DFT results

Crystal; Symmetry; Method; Result
hexagonal MgBaSiO4; P63; r²SCAN; bulk modulus 78 GPa
Na2MgAl2SiO4(PO4)2; I41/acd; r²SCAN; volume 9.6 Å³ per atom
trigonal Sb4Te; P-3m1; r2SCAN+D4; magnetic moment 0.00 μB per atom
LiMgInTe3; C2221; HSE06+D3; "calculated least direct gap 2.59 eV; calculated band gap with spin-orbit coupling 2.28 eV; density 4.69 g/cm³; energy above competing phases 26 meV/atom"